First-principles data

formula	case	functional	remark	⁶⁷Zn C_Q [MHz]	asymmetry parameter η of the electric field gradient tensor
a-InGaZnO4	Zn atom (bonded to 5 O; 3.02 Å from the defect) at an O vacancy (charge 0; the missing O was bonded to 3 In and 1 Zn; nearest metals Zn at 1.6 Å, In at 2.0 Å, In at 2.3 Å, In at 2.5 Å and Zn at 3.0 Å)	r²SCAN	such values missed their lab check; a learned potential made the glass	19.3	0.53